formula & space group & case & theory & remark & net spin magnetisation per cell [Bohr magnetons] & highest spin moment of any atom [Bohr magnetons] \\
\hline
rhombohedral Mg$_3$PbSe$_2$Te$_2$ & R3m & Ag$_{Mg}$ center (site 1 of 3), 1-in-12 replacement & DFT-PBE & doubtful: the moment doesn't fit the electron count, so bands are partly filled on this k-mesh & 0.558 & 0.072 \\
orthorhombic Ti$_2$HfGeO$_8$ & Pmmm & V$_{Ti}^{0}$ center (site 2 of 2), 36-atom supercell & DFT-PBE & doubtful: the moment doesn't fit the electron count, so bands are partly filled on this k-mesh & 3.861 & 0.320 \\
trigonal Sn$_3$S$_4$Se$_2$ & P$\bar{3}$m1 & P$_{Se}$ center, 1-in-8 replacement & DFT (LDA) & doubtful: the moment doesn't fit the electron count, so bands are partly filled on this k-mesh & 0.778 & 0.294 \\
wurtzite MgTe & - & V$_{Mg}^{0}$ center, 36-atom supercell & DFT-PBE & - & 2 & 0.201 \\
Ge3Si3N8 & R3 & neutral N vacancy (next to 2 Ge and 1 Si), 28-atom cell & DFT-PBEsol & doubtful: the moment doesn't fit the electron count, so bands are partly filled on this k-mesh & 0.853 & 0.154 \\
orthorhombic ordered Sc$_{0.5}$In$_{0.5}$N & Pmmn & V$_{N}^{0}$ center (next to 4 In and 2 Sc), 32-atom supercell & DFT-PBE & doubtful & 0.119 & 0.009 \\
monoclinic SnSSe & Cm & Sb$_{Se}$ center (site 1 of 3), 1-in-9 replacement & PBE+D3(BJ) & doubtful & 0.353 & 0.045 \\
trigonal CsSbP$_2$O$_8$ & P$\bar{3}$ & N$_{O}$ center (4-fold site), doped with 4.17% nitrogen & DFT-PBEsol & - & 1 & 0.540 \\
trigonal ordered MoS$_{0.25}$Se$_{1.75}$ & P3m1 & V$_{Mo}^{0}$ center (site 3 of 4), 36-atom supercell & r2SCAN+D3(BJ) & doubtful: the moment doesn't fit the electron count, so bands are partly filled on this k-mesh & 0.739 & 0.107 \\
cubic ordered K$_{0.25}$Na$_{0.75}$I & Pm$\bar{3}$m & Te$_{I}$ center (next to 6 Na), 1-in-16 replacement & DFT-r2SCAN & - & 0.996 & 0.416 \\
rhombohedral Sn$_2$CdMgO$_6$ & R3 & Cd$_{Sn}^{0}$ center (site 2 of 2), 40-atom supercell & PBE+D3 & - & 2 & 0.289 \\
rock-salt MgO & - & Au$_{Mg}$ center, doped with 3.7% gold & DFT-PBEsol & - & 1 & 0.486 \\
trigonal Al$_2$InP$_2$As & P3m1 & Se$_{P}$ center (next to 1 Al and 3 In), 1-in-8 replacement & PBE0 & doubtful & 0.000 & 0.000 \\
cubic Cr$_2$MnO$_4$ & F$\bar{4}$3m & Sn$_{Cr}$ center, 1-in-8 replacement & DFT-PBE & doubtful: the moment doesn't fit the electron count, so bands are partly filled on this k-mesh & 20.42 & 4.452 \\
rhombohedral Al$_2$GaIn$_2$P$_5$ & R3m & Zn$_{In}$ center (site 1 of 2), 1-in-8 replacement & DFT-r2SCAN & doubtful: the moment doesn't fit the electron count, so bands are partly filled on this k-mesh & 0.555 & 0.043 \\
ceria (CeO$_2$) & - & V$_{O}^{0}$ center, 24-atom supercell & DFT-PBE & - & 2 & 0.291 \\
hexagonal GaInSeTe & P$\bar{6}$m2 & Bi$_{Se}$ center, doped with 12.5% bismuth & PBE+D3 & doubtful: the moment doesn't fit the electron count, so bands are partly filled on this k-mesh & 0.774 & 0.196 \\
antifluorite PtK$_2$Br$_6$ & - & S$_{Br}$ center, 1-in-24 replacement & DFT (LDA) & - & 1 & 0.420 \\
AlN & - & V$_{N}^{0}$ center in a sheet, 32-atom supercell & DFT-PBE & - & 1 & 0.018 \\
trigonal Bi$_2$Mg$_2$Ba & P$\bar{3}$m1 & V$_{Bi}^{0}$ center, 30-atom supercell at +1.5% (0001) epitaxial strain & r2SCAN+D4 & doubtful & 0.333 & 0.013 \\
monoclinic GeSi$_2$N$_4$ & Pm & V$_{N}^{0}$ center (site 8 of 8), 28-atom supercell & DFT-PBEsol & doubtful & 0.457 & 0.100 \\
trigonal ordered In$_{0.25}$Ga$_{0.75}$Te & P3m1 & Bi$_{Te}$ center (site 2 of 4), 1-in-16 replacement & PBE+D3(BJ) & doubtful & 0.257 & 0.049 \\
tetragonal Zr$_3$GeO$_8$ & I$\bar{4}$2m & Ta$_{Zr}$ center (4-fold site), 1-in-6 replacement & WC & - & 1 & 0.555 \\
tetragonal Ga$_2$MnSe$_4$ & I$\bar{4}$2m & H$_{i}^{0}$ center, 28-atom supercell & DFT-PBE & - & 1 & 4.077 \\